- ditantalum silicide (Ta₂Si) (space group I4/mcm), free-standing 1.16 nm thick (110) film, 11 atomic layers, both faces Ta-terminated and cut 0.75 Å above the next Si layer: r2SCAN relaxed d_1,2 (top layer = 1) 0.205 angstrom, relaxed d_2,3 (top layer = 1) 1.015 angstrom, relaxed d_3,4 (top layer = 1) 1.306 angstrom